1. Ca₂Na₂SeTeF₂ [P4mm, No. 99]: DFT-PBEsol modulus of rigidity (Hill average) 19.52 GPa, Hill Young's modulus E_H 51.10 GPa, C11 78.65 GPa, C12 22.05 GPa, C13 31.44 GPa